Within r2SCAN ΔSCF on r2SCAN+rVV10 geometries, an In atom (bonded to 3 Cl, and to O of the surface) of intact adsorbed InCl3 on a-SiO₂ functionalized with OH at 4.1 groups/nm² (surface coverage 0.69 nm⁻²) (remark: its lab check passed, but had no case like this; one small patch, and a learned potential made the glass; the surface is metastable, as it has a lower form; its calibration, in a metal, may not carry over) is found to have an In 3d5/2 binding energy (referenced to the vacuum level of the adsorbate-free surface, calibrated to one measured line) of 451.75 eV.
A surface In atom (bonded to 3 P, and to Cl of the adsorbate; 0.2 Å below the adsorbate-free surface's top heavy atom) beside reacted Cl2 (split into Cl (on In) and Cl (on P)) on clean InP(110) surface (surface coverage 0.68 nm⁻²) was studied in PBEsol ΔSCF on r2SCAN+rVV10 geometries (remark: its lab check passed, but had no case like this; its calibration, in a metal, may not carry over; other products may be lower), where its In 3d5/2 binding energy (referenced to the vacuum level of the adsorbate-free surface, calibrated to one measured line) equals 449.13 eV.
An In atom (bonded to 3 C, and to N of the surface) of intact adsorbed InMe3 on amorphous Si₃N₄ with areal densities of 4.3 × 10¹⁴ NH₂/cm² and 4.3 × 10¹⁴ NH/cm² (surface coverage 0.86 nm⁻²) was studied in HSE06 ΔSCF on r2SCAN+rVV10 geometries (remark: its lab check passed, but had no case like this; one small patch, and a learned potential made the glass; the surface is metastable, as it has a lower form; its calibration, in a metal, may not carry over; at best metastable, as a reacted form is lower), where its In 3d5/2 binding energy (referenced to the vacuum level of the adsorbate-free surface, calibrated to one measured line) equals 447.86 eV.
An In atom (in ClIn; bonded to Cl, and to 3 Ru of the surface) of reacted InCl3 (split into ClIn (on Ru) and 2 × Cl (on Ru)) on clean Ru(0001) (surface coverage 0.99 nm⁻²) was studied in PBEsol ΔSCF on r2SCAN+rVV10 geometries (remark: its lab check passed, but had no case like this; its calibration, in a metal, may not carry over; other products may be lower), where its In 3d5/2 core-electron binding energy (CEBE) from EF on a scale anchored to one measured line equals 443.95 eV.
A surface In atom (bonded to 4 O, and to Cl of the adsorbate; 1.2 Å below the adsorbate-free surface's top heavy atom) beside intact adsorbed HfCl4 on clean amorphous InGaZnO₄ (surface coverage 0.86 nm⁻²) was studied in HSE06 ΔSCF on r2SCAN+rVV10 geometries (remark: its lab check passed, but had no case like this; one small patch, and a learned potential made the glass; its calibration, in a metal, may not carry over), where its In 3d5/2 binding energy (referenced to the vacuum level of the adsorbate-free surface, calibrated to one measured line) equals 450.78 eV.
An In atom (bonded to 3 C, and to O of the surface) of intact adsorbed InMe3 on clean MgO(100) surface (surface coverage 0.71 nm⁻²) was studied in HSE06 ΔSCF on r2SCAN+rVV10 geometries (remark: its lab check passed, but had no case like this; its calibration, in a metal, may not carry over), where its In 3d5/2 binding energy (referenced to the vacuum level of the adsorbate-free surface, calibrated to one measured line) equals 448.43 eV.
A surface In atom (bonded to 5 O; 1.3 Å below the surface's top heavy atom; one of 3 alike) of (111) facet of In₂O₃ in the bixbyite structure, hydroxylated to 3.4 bridging OH per nm² was studied in HSE06 ΔSCF on r2SCAN+rVV10 geometries (remark: its calibration, in a metal, may not carry over), where its In 3d5/2 ionization potential (IP, relative to vacuum, aligned to one experimental line) equals 448.47 eV.
An In atom (bonded to 2 Si of the surface) of reacted InCl3 (split into In (on Si) and 3 × Cl (on Si)) on clean Si(100)-p(2×2) with buckled dimers (surface coverage 0.85 nm⁻²) was studied in r2SCAN ΔSCF on r2SCAN+rVV10 geometries (remark: its lab check passed, but had no case like this; its calibration, in a metal, may not carry over; other products may be lower; less sure, as electrons probably drifted into a level that the hole pulls down), where its In 3d5/2 binding energy (referenced to the vacuum level of the adsorbate-free surface, calibrated to one measured line) equals 449.81 eV.
Within PBEsol ΔSCF on r2SCAN+rVV10 geometries, an In atom (in C2H6In; bonded to 2 C, and to 2 O of the surface) of reacted InMe3 (split into C2H6In (on O) and CH3 (on Zn)) on hydroxylated wz-ZnO(0001) (5.6 μ-OH nm⁻²) (surface coverage 0.92 nm⁻²) (remark: its lab check passed, but had no case like this; the slab has an unscreened polarization field; the slab's own field lowers the top's lines by roughly 0.2 eV against the substrate's; its calibration, in a metal, may not carry over; other products may be lower) is found to have an In 3d5/2 binding energy (referenced to the vacuum level of the adsorbate-free surface, calibrated to one measured line) of 447.52 eV.
Within r2SCAN ΔSCF on r2SCAN+rVV10 geometries, an In atom (in C2H6In; bonded to 2 C, and to 2 O of the surface) of the adsorbed product of the step O-H* + InMe3 → O-InMe2* + CH4 on hydroxylated alpha-phase Al₂O₃ (0001) with 15.3 × 10¹⁴ bridging OH groups per cm² (surface coverage 0.73 nm⁻²) (remark: its lab check passed, but had no case like this; its calibration, in a metal, may not carry over; the product may have lower forms) is found to have an In 3d5/2 binding energy (referenced to the vacuum level of the adsorbate-free surface, calibrated to one measured line) of 448.80 eV.
An In atom (in CH3In; bonded to C, and to 3 Rh of the surface) of reacted InMe3 (split into CH3In (on Rh) and 2 × CH3 (on Rh)) on clean Rh(111) (surface coverage 1.01 nm⁻²) was studied in r2SCAN ΔSCF on r2SCAN+rVV10 geometries (remark: its lab check passed, but had no case like this; its calibration, in a metal, may not carry over; other products may be lower), where its In 3d5/2 core-electron binding energy (CEBE) from EF on a scale anchored to one measured line equals 443.67 eV.
the clean In₀.₅Ga₀.₅As(110) surface was studied in r2SCAN ΔSCF on r2SCAN+rVV10 geometries (remark: its lab check passed, but had no case like this; the alloy is an ordered stand-in; its calibration, in a metal, may not carry over), where its vacuum-referenced In 3d5/2 XPS binding energy of the interior component at a depth of roughly 4 Å (calibrated to a single measured peak) equals 449.01 eV, its vacuum-referenced Ga 2p3/2 XPS binding energy of the interior component at a depth of roughly 4 Å (calibrated to a single measured peak) equals 1121.79 eV and its vacuum-referenced As 3d5/2 XPS binding energy of the interior component at a depth of roughly 4 Å (calibrated to a single measured peak) equals 45.48 eV.
An In atom (bonded to 3 Cl, and to Co and Si of the surface) of intact adsorbed InCl3 on clean Si-Co-Si trilayer-terminated CoSi₂(111) (surface coverage 0.91 nm⁻²) was studied in PBEsol ΔSCF on r2SCAN+rVV10 geometries (remark: its lab check passed, but had no case like this; its calibration, in a metal, may not carry over; at best metastable, as a reacted form is lower), where its In 3d5/2 core-electron binding energy (CEBE) from EF on a scale anchored to one measured line equals 444.60 eV.
An In atom (in CH3In; bonded to C, and to 4 W of the surface) of reacted InMe3 (split into CH3In (on W) and 2 × CH3 (on W)) on clean W(110) (surface coverage 0.88 nm⁻²) was studied in PBEsol ΔSCF on r2SCAN+rVV10 geometries (remark: its lab check passed, but had no case like this; its calibration, in a metal, may not carry over; other products may be lower), where its In 3d5/2 core-electron binding energy (CEBE) from EF on a scale anchored to one measured line equals 443.54 eV.
An In atom (in CH3In; bonded to C, and to 4 Mo of the surface) of reacted InMe3 (split into CH3In (on Mo) and 2 × CH3 (on Mo)) on bare Mo(110) (coverage 0.89 per nm²) was studied in r2SCAN ΔSCF on r2SCAN+rVV10 geometries (remark: its lab check passed, but had no case like this; its calibration, in a metal, may not carry over; other products may be lower), where its In 3d5/2 core-electron binding energy (CEBE) from EF on a scale anchored to one measured line equals 443.43 eV.
An In atom (in C2H6In; bonded to 2 C, and to 2 Ni and 2 Al of the surface) of reacted InMe3 (split into C2H6In (on Al and Ni) and CH3 (on Al and Ni)) on bare NiAl(110) (coverage 1.08 per nm²) was studied in RPBE ΔSCF on r2SCAN+rVV10 geometries (remark: its lab check passed, but had no case like this; its calibration, in a metal, may not carry over; other products may be lower), where its In 3d5/2 core-electron binding energy (CEBE) from EF on a scale anchored to one measured line equals 443.68 eV.